DFT-PBEsol run on Zr4PdAu [#123] finished: lowest ω_opt(Γ) (< 0 if imaginary) = 61.05 cm^-1